Compound, Symmetry, Method, Mass per unit volume [g/cm^3]
SrPtZn2Ga, Imm2, r²SCAN, 8.06
BiLa2Rh4Sb3, P-4m2, r²SCAN, 9.43